Calculated properties

| Crystal | Space group | Functional | Enthalpy of formation [eV/atom] |
|---|---|---|---|
| CePuI4 | Imma, #74 | r²SCAN+U | -1.53 |
| CuMgAs2O7 | P21/c, #14 | r²SCAN+U | -1.69 |
| ScIrGa | P-62m, #189 | r2SCAN | -0.92 |
| MnTeS | R-3m | r²SCAN+rVV10 | -0.57 |
| Ti2ZnB2 | Cmmm, #65 | r2SCAN | -0.77 |
| IrP4 | P21/c, #14 | r2SCAN | -0.49 |
| V3WMo8 | Immm | r2SCAN | -0.11 |
| CsGd2CuS4 | Cmcm, #63 | r²SCAN+rVV10 | -1.90 |
| Fr3MoS4 | Pmmn, #59 | r²SCAN+rVV10 | -1.17 |
| Y3In | P63/mmc, #194 | r2SCAN | -0.35 |
| FeNi3 | P4/mmm, #123 | r2SCAN | -0.04 |
| Y3SbS | Cmcm, #63 | r²SCAN+rVV10 | -1.53 |
| Mg3Zn8Al | R3m | r2SCAN | -0.08 |
| ScPt2Zn3 | P6/mmm, #191 | r2SCAN | -0.72 |
| Ba2CeNpS6 | P21/c, #14 | r²SCAN+rVV10 | -2.20 |
| NiRh3Se8 | C2/m, #12 | r²SCAN+rVV10 | -0.43 |